{"formula": "trigonal HfZr2S2Se4", "sg": "P3m1, #156", "case": "-1.5% equibiaxial strain in (0001)", "xc": "HSE06+D3(BJ)", "calculated band gap [eV]": 0.5}
{"formula": "orthorhombic MgSn2As2", "sg": "Cmc2_1, #36", "xc": "sX-LDA", "calculated band gap [eV]": 0.0}